Within HSE06's gap, shifted by Allen-Heine-Cardona theory (r2SCAN) and a learned potential's expansion (of a structure that only it relaxed), ordered ZnTe0.75Se0.25 (I-42m, No. 121) is found to have a band gap at 300 K using r2SCAN phonons of 2.01 eV.